Compound  Space group  Method  Result
SrNi3Ir2 intermetallic  Cmcm, #63  r2SCAN  strontium electric field gradient (V_zz) -6.48 ×10²¹ V/m²; η_Q(Sr) 0.16; modulus of the strontium nuclear quadrupole coupling e²Qq/h 47.8 MHz; max. NQR freq. (Sr) 7.94 MHz
Tl3La3NpS8  R-3m  r2SCAN+rVV10  thallium electric field gradient (V_zz) -6.15 ×10²¹ V/m²; η_Q(Tl) 0.05; lanthanum electric field gradient (V_zz) 7.95 ×10²¹ V/m²; η_Q(La) 0.27; modulus of the lanthanum nuclear quadrupole coupling e²Qq/h 39.6 MHz; max. NQR freq. (La) 8.43 MHz
Ag2As2O7  C2/c  r2SCAN  silver electric field gradient (V_zz) -6.14 ×10²¹ V/m²; η_Q(Ag) 0.70; arsenic electric field gradient (V_zz) 11.2 ×10²¹ V/m²; η_Q(As) 0.62; modulus of the arsenic nuclear quadrupole coupling e²Qq/h 84.2 MHz; max. NQR freq. (As) 44.7 MHz
K2CeP2O8  I41/amd, #141  r2SCAN  potassium electric field gradient (V_zz) -4.07 ×10²¹ V/m²; η_Q(K) 0.76; modulus of the potassium nuclear quadrupole coupling e²Qq/h 5.94 MHz; max. NQR freq. (K) 3.24 MHz; cerium electric field gradient (V_zz) 14.6 ×10²¹ V/m²; η_Q(Ce) 0.00
La2RhIr3Si4 (lanthanum rhodium iridium silicide)  P-4m2, #115  r2SCAN  lanthanum electric field gradient (V_zz) -7.03 ×10²¹ V/m²; η_Q(La) 0.14; modulus of the lanthanum nuclear quadrupole coupling e²Qq/h 35.0 MHz; max. NQR freq. (La) 7.49 MHz; rhodium electric field gradient (V_zz) -4.19 ×10²¹ V/m²; η_Q(Rh) 0.00
Ta3Nb3Pd2  C2/m  r2SCAN  palladium electric field gradient (V_zz) -4.02 ×10²¹ V/m²; η_Q(Pd) 0.28; modulus of the palladium nuclear quadrupole coupling e²Qq/h 64.1 MHz; max. NQR freq. (Pd) 19.0 MHz
NaLaFeWO6  P21  r2SCAN+U  sodium electric field gradient (V_zz) -0.62 ×10²¹ V/m²; η_Q(Na) 0.52; modulus of the sodium nuclear quadrupole coupling e²Qq/h 1.55 MHz; max. NQR freq. (Na) 0.809 MHz; lanthanum electric field gradient (V_zz) -11.5 ×10²¹ V/m²; η_Q(La) 0.18
ZnHfCl6  P-31c  r2SCAN+rVV10  zinc electric field gradient (V_zz) -0.058 ×10²¹ V/m²; η_Q(Zn) 0.00; modulus of the zinc nuclear quadrupole coupling e²Qq/h 0.171 MHz; max. NQR freq. (Zn) 0.051 MHz; hafnium electric field gradient (V_zz) 1.32 ×10²¹ V/m²; η_Q(Hf) 0.00
Fr2TlInCl6 (francium thallium indium chloride)  Fm-3m, #225  r2SCAN+rVV10  francium electric field gradient (V_zz) 0.00 ×10²¹ V/m²; thallium electric field gradient (V_zz) 0.00 ×10²¹ V/m²; indium electric field gradient (V_zz) 0.00 ×10²¹ V/m²; chlorine electric field gradient (V_zz) 11.7 ×10²¹ V/m²; η_Q(Cl) 0.00; modulus of the chlorine nuclear quadrupole coupling e²Qq/h 23.0 MHz
Ca2GeS4  P21, #4  r2SCAN  germanium electric field gradient (V_zz) -1.93 ×10²¹ V/m²; η_Q(Ge) 0.51; modulus of the germanium nuclear quadrupole coupling e²Qq/h 9.16 MHz; max. NQR freq. (Ge) 1.49 MHz
ZrFe4Ge2  Pnnm  r2SCAN  zirconium electric field gradient (V_zz) -5.53 ×10²¹ V/m²; η_Q(Zr) 0.65; modulus of the zirconium nuclear quadrupole coupling e²Qq/h 23.6 MHz; max. NQR freq. (Zr) 6.60 MHz; germanium electric field gradient (V_zz) 2.01 ×10²¹ V/m²; η_Q(Ge) 0.72
CmBN2  R-3c, #167  r2SCAN  boron electric field gradient (V_zz) 2.70 ×10²¹ V/m²; η_Q(B) 0.03; modulus of the boron nuclear quadrupole coupling e²Qq/h 2.65 MHz; max. NQR freq. (B) 1.33 MHz